Calculated properties

SrCdBiH (P4/nmm)
functional: mTASK
remark: doubtful
real part of the complex refractive index at 589 nm: 3.633